Simulation summary

compound	case	theory	remark	result
single nitrogen atom substituted into the copper lattice 1.2 Å beneath the (110) face	N moves off-site on relaxation	rev-vdW-DF2	metastable, as a structure with a displaced host atom lies lower	height of N above the clean surface's top atoms 0.50 Å; displacement of N from the lattice site 1.66 Å; distance from N to the nearest Cu 1.92 Å; Bader charge of N -0.99 e; largest displacement of a host atom 0.41 Å
single N-for-Pt substitution 1.0 Å under the terminating Si plane of PtSi(011)	shortest axis b, longest axis c, nitrogen relaxes out of the lattice site	rev-vdW-DF2	-	height of N above the clean surface's top atoms 0.76 Å; displacement of N from the lattice site 1.90 Å; distance from N to the nearest Si 1.70 Å; Bader charge of N -1.92 e; largest displacement of a host atom 1.01 Å
the transition state for diffusion of N into the Rh(100) surface	1.7 N atoms/nm², between its most stable site up to 2.15 Å deep and that 2.15 to 4.3 Å deep	rev-vdW-DF2	-	height of N above the clean surface's top atoms -2.31 Å; distance from N to the nearest Rh 1.82 Å; Bader charge of N -0.75 e
nitrogen atom adsorbed on the (10-10) surface of ruthenium	most favorable site, 1.4 N atoms nm⁻²	rev-vdW-DF2	-	height of N above the clean surface's top atoms 0.90 Å; distance from N to the nearest Ru 1.91 Å; Bader charge of N -0.81 e
N in place of one Al atom 5.4 Å below the Al-terminated Al3Ti(110) surface	N relaxes off the site	rev-vdW-DF2	-	height of N above the clean surface's top atoms -5.33 Å; displacement of N from the lattice site 2.36 Å; distance from N to the nearest Al 1.95 Å; distance from N to the nearest Ti 1.99 Å; Bader charge of N -2.21 e; largest displacement of a host atom 0.19 Å
N in place of one Al atom 2.7 Å below the Al-terminated γ-TiAl(110) surface	indices of the four-atom cell, N relaxes off the site	rev-vdW-DF2	metastable, as a structure with a displaced host atom lies lower	height of N above the clean surface's top atoms -2.71 Å; displacement of N from the lattice site 2.13 Å; distance from N to the nearest Al 2.00 Å; distance from N to the nearest Ti 2.01 Å; Bader charge of N -1.89 e; largest displacement of a host atom 0.11 Å
one nitrogen atom incorporated in MnP-type RhSi at the silicon lattice site 4.2 Å below the (011) surface terminated by silicon	shortest axis b, longest axis c, nitrogen relaxes out of the lattice site	rev-vdW-DF2	-	height of N above the clean surface's top atoms -4.23 Å; displacement of N from the lattice site 0.88 Å; distance from N to the nearest Si 1.88 Å; distance from N to the nearest Rh 2.27 Å; Bader charge of N -1.50 e; largest displacement of a host atom 0.24 Å
N in place of one Si atom 0.3 Å below the Si-terminated C49-TiSi2(021) surface	axes a < c < b, N relaxes off the site	rev-vdW-DF2	the real surface would probably be partly covered by its own adatoms	height of N above the clean surface's top atoms 0.00 Å; displacement of N from the lattice site 1.94 Å; distance from N to the nearest Si 1.75 Å; distance from N to the nearest Ti 1.99 Å; Bader charge of N -1.65 e; largest displacement of a host atom 0.24 Å
the transition state for diffusion of N into the Al(111) surface	2.0 N atoms/nm², between its most stable site on the surface and that up to 2.15 Å deep	rev-vdW-DF2	-	height of N above the clean surface's top atoms -0.91 Å; distance from N to the nearest Al 1.90 Å; Bader charge of N -2.50 e
N in place of one Si atom in the top plane of the Ni/Si-terminated NiSi(010) surface	axes b < a < c, N relaxes off the site	rev-vdW-DF2	a host atom moved far off its site; metastable, as a structure with a displaced host atom lies lower	height of N above the clean surface's top atoms -0.03 Å; displacement of N from the lattice site 2.22 Å; distance from N to the nearest Si 1.72 Å; distance from N to the nearest Ni 1.80 Å; Bader charge of N -1.40 e; largest displacement of a host atom 1.24 Å
N in place of one Mo atom 2.1 Å below the Mo(110) surface	N relaxes off the site	rev-vdW-DF2	-	height of N above the clean surface's top atoms -1.13 Å; displacement of N from the lattice site 1.46 Å; distance from N to the nearest Mo 2.04 Å; Bader charge of N -1.30 e; largest displacement of a host atom 0.42 Å
transition state of nitrogen in-diffusion at the silicon-terminated ZrSi2(021) surface	axes c < a < b, 1.6 N atoms/nm², between its most stable site up to 2.58 Å deep and that 2.58 to 5.16 Å deep	rev-vdW-DF2	-	height of N above the clean surface's top atoms -3.42 Å; distance from N to the nearest Si 1.76 Å; distance from N to the nearest Zr 2.13 Å; Bader charge of N -2.11 e
N in place of one Ta atom in the top plane of the Ta(110) surface	N relaxes off the site	rev-vdW-DF2	-	height of N above the clean surface's top atoms 0.09 Å; displacement of N from the lattice site 1.77 Å; distance from N to the nearest Ta 2.04 Å; Bader charge of N -1.53 e; largest displacement of a host atom 0.53 Å
N substituting for one Sc atom at a depth of 2.6 Å in Al/Sc-terminated Al3Sc(111)	N moves off-site on relaxation	rev-vdW-DF2	-	height of N above the clean surface's top atoms -3.71 Å; displacement of N from the lattice site 1.95 Å; distance from N to the nearest Al 1.97 Å; distance from N to the nearest Sc 2.21 Å; Bader charge of N -2.51 e; largest displacement of a host atom 0.16 Å
transition state of nitrogen in-diffusion at the (100) surface of iridium	N coverage 1.7 atoms/nm², between the most stable surface site and the most stable subsurface site up to 2.15 Å deep	rev-vdW-DF2	the real surface reconstructs, unlike this one	height of N above the clean surface's top atoms -0.30 Å; distance from N to the nearest Ir 1.94 Å; Bader charge of N -0.79 e
nitrogen interstitial in the subsurface region of IrSi(011) (Si-terminated)	axes b < a < c, 1.3 N atoms/nm², most stable site 2.15 to 4.3 Å deep	rev-vdW-DF2	a whole plane shifted sideways, so it may depend on the slab's size	height of N above the clean surface's top atoms -4.49 Å; distance from N to the nearest Si 1.72 Å; distance from N to the nearest Ir 2.04 Å; Bader charge of N -1.27 e
N substituting for one Al atom in the top layer of Al/Ir-terminated IrAl(110)	N moves off-site on relaxation	rev-vdW-DF2	metastable, as the impurity lies lower away from the site	height of N above the clean surface's top atoms 0.31 Å; displacement of N from the lattice site 1.50 Å; distance from N to the nearest Al 1.91 Å; distance from N to the nearest Ir 2.02 Å; Bader charge of N -1.14 e; largest displacement of a host atom 0.37 Å